LiNbO2 in P63/mmc, -1% biaxial strain in the (0001) plane | DFT (PBEsol) | computed E<sub>gap</sub>: 1.7 eV
Bi1 Li1 O3 in R-3c, rhombohedral, -1% (0001) biaxial strain | PBE0@PBE | computed minimum direct energy gap: 2.280 eV [measured: unstrained Bi1 Li1 O3 (Pccn): optical gap = 1.63 eV (diffuse reflectance)]
S1 Se3 Ta1 W1 in Pm, monoclinic, uniaxial strain ∥ [100]: +3% | r2SCAN+D3(BJ) | maximum first-shell W–neighbour separation r<sub>max</sub>: 2.585 angstrom | mean transverse strain ε<sub>trans</sub>: -0.535 %
B1 Mg1 Na1 O3 in C2/c, monoclinic | DFT (PBEsol) | G<sub>H</sub>: 33.66 GPa | E<sub>VRH</sub>: 90.77 GPa | Voigt-Reuss-Hill Poisson ratio ν<sub>VRH</sub>: 0.348 | v<sub>L</sub> (polycrystal): 7.014 km s⁻¹ | polycrystalline shear wave velocity: 3.383 km s⁻¹
Hf2 N5 Ru2 V1 in I4/mmm, tetragonal | LAK (remark: doubtful: the cells may be in different spin or electronic states, so their differences needn't come from the stated change) | DOS within ~0.2 eV of E<sub>F</sub>: 0.349 states/eV per atom
As1 Ga1 in P6<sub>3</sub>/mmc, hexagonal | PBE+D3(BJ) | bulk elastic modulus: 78 GPa [measured: As1 Ga1 (F-43m): bulk modulus = 74.8 GPa (single crystal, 300 K, from single-crystal elastic constants)]
Al3NPAs in P3m1 | DFT (PBE) | minimum optical phonon frequency ω<sub>min</sub> at the Γ point (imaginary modes negative): 79.41 cm⁻¹
Co4 Fe7 Ni3 in P4mm, tetragonal, shear strain of +0.75% between the [110] and [001] directions | MACE-MPA-0 (machine-learned potential) | total energy per atom referenced to zero strain: 0.268 meV per atom | shear stress: 0.976 GPa
As3 In4 P1 in Pm, monoclinic | GFN1-xTB (tight binding) | V/N: 28 A^3/atom
ThCr2Si2-type BaPd<sub>2</sub>As<sub>2</sub> | revTPSS (remark: doubtful: it includes the strain energy of another functional's geometry) | ΔH<sub>f</sub>: -0.8 eV/atom
TaWSe4 in P2/m | rev-vdW-DF2 | ΔH<sub>f</sub>: -0.5 eV/atom
BiSi3 in Im-3m | rSCAN (remark: doubtful) | average Fermi velocity: 9.392 10⁵ m/s
GeSi3O8 in P2/m | rigid-ion Morse (force field) | V/N: 9 A^3/atom
Nb1 Se4 V1 in P-6m2, hexagonal | PBE+D3(BJ) | DOS within ~0.2 eV of E<sub>F</sub>: 0.581 states/eV per atom | spin polarisation near the Fermi level: -17.54 % | maximum local spin moment: 0.897 μ_B
B2 LaMg in Pm-3m, cubic | DFT (PBE) | DOS within ~0.2 eV of E<sub>F</sub>: 1.074 states/eV per atom | average Fermi velocity: 3.462 10⁵ m/s
As1 In1 O4 in Cmcm, orthorhombic | DFT (PBE) | polycrystalline shear wave velocity: 2.644 km s⁻¹ | Debye temperature derived from elastic moduli: 366.2 K
Co1 Mo1 Nb1 Ru1 in Pmmm, orthorhombic, -2.4% (001) biaxial strain | DFT (PBE) | DOS within ~0.2 eV of E<sub>F</sub>: 1.042 states/eV per atom | average Fermi velocity: 4.320 10⁵ m/s | average in-plane normal stress (+ tensile, − compressive): -6.589 GPa
Ir2 Mg1 Sc1 Y4 in R-3m, rhombohedral | DFT (PBE) | DOS within ~0.2 eV of E<sub>F</sub>: 0.810 states/eV per atom
F4 Fe1 K1 Na1 in I4mm, tetragonal, +2% [001] uniaxial strain, lateral dimensions fixed | SevenNet-l3i5+D3(BJ) (machine-learned potential) | total energy per atom referenced to zero strain: 1.610 meV per atom | σ (uniaxial, tension positive): 1.639 GPa
O5 Ta2 in I4/mmm, tetragonal, external pressure of 1.5 GPa | DFT (PBE) | lattice parameter a: 5.283 angstrom | lattice parameter c: 9.559 angstrom | ρ<sub>calc</sub>: 5.500 g/cm3 | mean distance to the closest neighbouring atom: 1.915 angstrom [measured: O5 Ta2 (orthorhombic) at ambient pressure: density = 8.02 g/cm³ (theoretical density)]
In1 Li2 Sb1 in P4/mmm, tetragonal, +0.8% (001) biaxial strain | DFT (PBEsol) (remark: doubtful: the k-mesh, or the interpolation on it, may be too coarse) | total energy per atom referenced to zero strain: 0.390 meV per atom | average in-plane normal stress (+ tensile, − compressive): 0.627 GPa
In2PAs in P-4m2, +1.5% uniaxial strain along [001] | PET-OMat-S (machine-learned potential) (remark: without LO-TO splitting) | highest phonon wavenumber at q = 0 (without LO–TO splitting): 280 cm⁻¹
N4 Ti3 Zr1 in Pm-3m, cubic, uniaxial strain ∥ [001]: +2% | DFT (r2SCAN) | DOS within ~0.2 eV of E<sub>F</sub>: 0.414 states/eV per atom
ZnSc2SiO6 in I4/m | PW91 | computed E<sub>gap</sub>: 2.1 eV
Co6 Cu5 Ru3 in P3m1, trigonal, +1% [0001] uniaxial strain, lateral dimensions fixed | DFT (PBEsol) | mean distance to the closest neighbouring atom: 2.493 angstrom | shortest Co nearest-neighbour distance: 2.417 angstrom | maximum first-shell Co–neighbour separation r<sub>max</sub>: 2.555 angstrom
CuPt-ordered InGaAs<sub>2</sub> in R3m, rhombohedral, +1.6% (0001) biaxial strain | PET-OMat-S (machine-learned potential) | minimum optical phonon frequency ω<sub>min</sub> at the Γ point (imaginary modes negative): 44.15 cm⁻¹
Cu2AuSn in Fm-3m | DFT (r2SCAN) | ρ<sub>calc</sub>: 11.69 g/cm3 | mean distance to the closest neighbouring atom: 2.734 angstrom | lattice parameter a: 6.313 angstrom | avg. NN distance at the Au site (8 neighbors): 2.734 angstrom
B1 Sn2 Zr6 in P-62m, hexagonal | WC (remark: doubtful) | DOS within ~0.2 eV of E<sub>F</sub>: 0.675 states/eV per atom
In2SeS in P-6m2 | PBE+D3(BJ) | ΔH<sub>f</sub>: -0.5 eV/atom
Co1 Sb2 in Pa-3, cubic | MACE-MPA-0 (machine-learned potential) (remark: without LO-TO splitting) | highest phonon wavenumber at q = 0 (without LO–TO splitting): 228 cm⁻¹
Ge1 Pb3 in P-4m2, tetragonal | AM05 | ΔH<sub>f</sub>: 0.3 eV/atom
Al1 Ga3 N4 in Cm, monoclinic | WC | average electron effective mass: 0.20 mₑ